Compound & Case & Method & Remark & log10(ν / s⁻¹) of the reaction out of the adsorbed state at 250 °C & Base-10 logarithm of the unimolecular rate constant from the adsorbed state in s⁻¹ at 250 °C \\
\hline
clean ruthenium (0001) surface & reaction RuCpEt(CO)2 → C9H9O2Ru* + H* (by C-H scission; RuCpEt(CO)2 = dicarbonyl(cyclopentadienyl)(ethyl)ruthenium) at a full inhibitor layer of acetic acid (bound by AcOH → C2H3O2* + ½ H2; 7.6 per nm²), 1.57 nm² periodic slab, gas held at 10 Pa & transition-state theory on r²SCAN+rVV10 & not checked against measurements; from a constrained structure, not a true saddle; the inhibitors move aside, over an unknown barrier; with estimated vibrations & 11.0 & -21.9 \\
amorphous SiO2 surface with an OH density of 4.1 nm⁻² & reaction [C4H12NSi]* + Ru(PhEt)(Et-chd) → [C4H12NSi]Ru(PhEt)* + Et-chd (Ru(PhEt)(Et-chd) = (1-ethyl-1,4-cyclohexadiene)(ethylbenzene)ruthenium) at a full inhibitor layer of bis(dimethylamino)dimethylsilane (bound by SiMe2(NMe2)2 + H* → SiC4H12N* + C2H7N; 2.1 per nm²), 1.45 nm² periodic slab, gas held at 10 Pa & transition-state theory on r²SCAN+rVV10 & not checked against measurements; a spectator ligand has slipped on or left its metal; from a constrained structure, not a true saddle; one patch of a glass that a learned potential made; the slab has a lower form; the true top may be higher; with estimated vibrations & 13.0 & -21.1 \\